TlFeO3 (space group Pnma)
functional: hybrid DFT (HSE06)
largest atom-resolved magnetic moment: 4.01 Bohr magnetons
μ_0M: 0.00 T
magnetic energy difference ΔE = E_other − E_FM (lowest-energy other order): -166 meV per magnetic atom

LiNiVO4 (space group Imma)
functional: hybrid DFT (HSE06)
largest atom-resolved magnetic moment: 1.70 Bohr magnetons
μ_0M: 0.00 T
magnetic energy difference ΔE = E_other − E_FM (lowest-energy other order): -2 meV per magnetic atom